* PuNi2O6 in Pnnm, orthorhombic: r2SCAN+U Fermi-level density of states g(E_F) in the presence of SOC 0.33 per eV per atom